AgGa5Te8 (space group C2) was studied in r²SCAN+rVV10, where its shear modulus μ equals 19.8 GPa, its elastic modulus (E) equals 50.0 GPa, its Poisson's ratio σ equals 0.27, its D_calc equals 5.71 g cm⁻³, its bulk modulus equals 35.5 GPa and its elastic anisotropy index Aᵁ equals 0.72.
Hf5N4 (space group I4/m) was studied in r²SCAN, where its shear modulus μ equals 130 GPa, its elastic modulus (E) equals 330 GPa, its Poisson's ratio σ equals 0.27, its D_calc equals 13.6 g cm⁻³, its bulk modulus equals 241 GPa and its elastic anisotropy index Aᵁ equals 0.09.
CaV5O7 (space group No. 11) was studied in r²SCAN+U, where its shear modulus μ equals 83.2 GPa, its elastic modulus (E) equals 216 GPa, its Poisson's ratio σ equals 0.30, its D_calc equals 4.99 g cm⁻³, its bulk modulus equals 180 GPa and its elastic anisotropy index Aᵁ equals 0.26.
CaY2Mg2 (space group No. 63) was studied in r²SCAN, where its shear modulus μ equals 18.2 GPa, its elastic modulus (E) equals 46.7 GPa, its Poisson's ratio σ equals 0.28, its D_calc equals 2.93 g cm⁻³, its bulk modulus equals 35.5 GPa and its elastic anisotropy index Aᵁ equals 4.0.
Within r²SCAN, Ti8TaNb6 (space group No. 148) is found to have a shear modulus μ of 19.6 GPa, an elastic modulus (E) of 55.9 GPa, a Poisson's ratio σ of 0.43, a D_calc of 6.96 g cm⁻³, a bulk modulus of 127 GPa and an elastic anisotropy index Aᵁ of 0.36.
Pd7InSn2 (space group No. 139) was studied in r²SCAN, where its shear modulus μ equals 35.1 GPa, its elastic modulus (E) equals 97.2 GPa, its Poisson's ratio σ equals 0.38, its D_calc equals 10.2 g cm⁻³, its bulk modulus equals 139 GPa and its elastic anisotropy index Aᵁ equals 1.2.
SrGa4S7 (space group No. 31) was studied in r²SCAN, where its shear modulus μ equals 13.1 GPa, its elastic modulus (E) equals 33.0 GPa, its Poisson's ratio σ equals 0.26, its D_calc equals 3.52 g cm⁻³, its bulk modulus equals 22.3 GPa and its elastic anisotropy index Aᵁ equals 1.4.
La4SiSbN (space group No. 63) was studied in r²SCAN+rVV10, where its shear modulus μ equals 27.3 GPa, its elastic modulus (E) equals 72.0 GPa, its Poisson's ratio σ equals 0.32, its D_calc equals 6.00 g cm⁻³, its bulk modulus equals 66.4 GPa and its elastic anisotropy index Aᵁ equals 0.75.
Sn3S4 (space group No. 166) was studied in r²SCAN+rVV10, where its shear modulus μ equals 17.9 GPa, its elastic modulus (E) equals 46.9 GPa, its Poisson's ratio σ equals 0.31, its D_calc equals 4.89 g cm⁻³, its bulk modulus equals 40.1 GPa and its elastic anisotropy index Aᵁ equals 1.2.
Within r²SCAN, CuInTiS3 (space group No. 11) is found to have a shear modulus μ of 22.3 GPa, an elastic modulus (E) of 56.1 GPa, a Poisson's ratio σ of 0.26, a D_calc of 4.42 g cm⁻³, a bulk modulus of 35.3 GPa and an elastic anisotropy index Aᵁ of 2.0.
Ta2VFe3 (space group No. 166) was studied in r²SCAN, where its shear modulus μ equals 90.7 GPa, its elastic modulus (E) equals 237 GPa, its Poisson's ratio σ equals 0.31, its D_calc equals 11.7 g cm⁻³, its bulk modulus equals 206 GPa and its elastic anisotropy index Aᵁ equals 0.44.
Sc3Hf2Si4 (space group No. 92) was studied in r²SCAN, where its shear modulus μ equals 74.0 GPa, its elastic modulus (E) equals 184 GPa, its Poisson's ratio σ equals 0.24, its D_calc equals 6.04 g cm⁻³, its bulk modulus equals 119 GPa and its elastic anisotropy index Aᵁ equals 0.13.
YScZn6 (space group P4/mmm) was studied in r²SCAN, where its shear modulus μ equals 37.7 GPa, its elastic modulus (E) equals 98.4 GPa, its Poisson's ratio σ equals 0.30, its D_calc equals 6.55 g cm⁻³, its bulk modulus equals 83.5 GPa and its elastic anisotropy index Aᵁ equals 0.36.
Within r²SCAN, SrCa2Zn (space group No. 99) is found to have a shear modulus μ of 13.8 GPa, an elastic modulus (E) of 34.0 GPa, a Poisson's ratio σ of 0.23, a D_calc of 2.69 g cm⁻³, a bulk modulus of 21.1 GPa and an elastic anisotropy index Aᵁ of 0.17.
Within r²SCAN, Y4GaSnN (space group Cmcm) is found to have a shear modulus μ of 50.3 GPa, an elastic modulus (E) of 124 GPa, a Poisson's ratio σ of 0.24, a D_calc of 5.44 g cm⁻³, a bulk modulus of 77.9 GPa and an elastic anisotropy index Aᵁ of 0.34.
BaNi4O8 (space group No. 166) was studied in r²SCAN+U, where its shear modulus μ equals 45.6 GPa, its elastic modulus (E) equals 118 GPa, its Poisson's ratio σ equals 0.30, its D_calc equals 4.68 g cm⁻³, its bulk modulus equals 93.9 GPa and its elastic anisotropy index Aᵁ equals 3.5.
Within r²SCAN, BaSrMg2Sn2 (space group No. 164) is found to have a shear modulus μ of 21.6 GPa, an elastic modulus (E) of 52.1 GPa, a Poisson's ratio σ of 0.21, a D_calc of 4.39 g cm⁻³, a bulk modulus of 22.6 GPa and an elastic anisotropy index Aᵁ of 4.5.
C12H12F12 (space group No. 2) was studied in r²SCAN+rVV10, where its shear modulus μ equals 5.9 GPa, its elastic modulus (E) equals 15.5 GPa, its Poisson's ratio σ equals 0.30, its D_calc equals 1.96 g cm⁻³, its bulk modulus equals 12.8 GPa and its elastic anisotropy index Aᵁ equals 2.2.
CaMg2WN4 (space group No. 31) was studied in r²SCAN, where its shear modulus μ equals 50.2 GPa, its elastic modulus (E) equals 132 GPa, its Poisson's ratio σ equals 0.31, its D_calc equals 4.86 g cm⁻³, its bulk modulus equals 112 GPa and its elastic anisotropy index Aᵁ equals 0.55.
Pd6PtAu2 (space group C2/m) was studied in r²SCAN, where its shear modulus μ equals 50.7 GPa, its elastic modulus (E) equals 139 GPa, its Poisson's ratio σ equals 0.37, its D_calc equals 14.6 g cm⁻³, its bulk modulus equals 185 GPa and its elastic anisotropy index Aᵁ equals 0.91.
Within r²SCAN+rVV10, InSnSbS (space group No. 160) is found to have a shear modulus μ of 16.5 GPa, an elastic modulus (E) of 43.3 GPa, a Poisson's ratio σ of 0.31, a D_calc of 5.33 g cm⁻³, a bulk modulus of 36.1 GPa and an elastic anisotropy index Aᵁ of 3.1.
As measured, Ba4OCl6 (P63mc) has a density of 3.98 g/cm³ (single crystal, directly measured density, direct density measurement). Ba4OCl6 (space group No. 186) was studied in r²SCAN+rVV10, where its shear modulus μ equals 13.0 GPa, its elastic modulus (E) equals 34.6 GPa, its Poisson's ratio σ equals 0.34, its D_calc equals 4.01 g cm⁻³, its bulk modulus equals 33.9 GPa and its elastic anisotropy index Aᵁ equals 0.14.
Within r²SCAN, Hf2Co2Ir2ZnAl (space group P-4m2) is found to have a shear modulus μ of 77.6 GPa, an elastic modulus (E) of 205 GPa, a Poisson's ratio σ of 0.32, a D_calc of 13.4 g cm⁻³, a bulk modulus of 191 GPa and an elastic anisotropy index Aᵁ of 0.67.
Within r²SCAN, Mg9In2Bi (space group No. 123) is found to have a shear modulus μ of 20.9 GPa, an elastic modulus (E) of 54.2 GPa, a Poisson's ratio σ of 0.29, a D_calc of 3.99 g cm⁻³, a bulk modulus of 44.0 GPa and an elastic anisotropy index Aᵁ of 0.04.